Computed values

VS2 (P42/mnm), +1.12% shear strain between [001] and [110] / r2SCAN / density of electronic states g(E) within roughly 0.2 eV on either side of the Fermi level 0.827 states/eV per atom / strain energy 0.488 meV atom⁻¹ / τ_shear 0.824 GPa
Pd₅PbAs (palladium lead arsenide) (No. 123) / PBEsol / computed E_gap 0.00 eV